Computed values

We ran LDA (VWN) on HfZrB2 (P4/mmm, no. 123) and found that its calculated band gap is 0.00 eV. We ran PBE on InGaSb2 (Cm, no. 8) and found that its volume is 33.6 Å³ per atom. When GaAlP2 (P3m1, no. 156) (+3% uniaxial strain along [0001], other dimensions held) is calculated with MACE-MPA-0 (machine-learned potential), the energy relative to the unstrained cell is 10.51 meV/atom and the uniaxial stress, positive in tension is 5.219 GPa. When Cd4SeTe3 (P3m1, no. 156) (+2% biaxial strain in the (0001) plane) is calculated with r2SCAN, the electron effective mass is 0.10 electron masses.